Calculated properties

GGA-PBEsol run on SrPd2Cu3 (No. 191) finished: volume = 16.4 Å^3/atom
r²SCAN run on lithium borohydride (No. 9) finished: total (electronic + ionic) dielectric constant = 8.4